Calculated properties

InGaO3 in Cmc21 by MACE-MPA-0+D3(BJ) (machine-learned potential) (remark: without LO-TO splitting) => highest-frequency Γ mode without LO–TO splitting 668 cm^-1
LiAgPbF6 in P312 by r2SCAN+SOC => volume 14 A^3/atom